First-principles data

Within LDA, rhombohedral Ca4MgIn3 (space group R-3m, #166) is found to have a density of states N(E) averaged over approximately EF ± 0.4 eV of 0.529 states/eV per atom.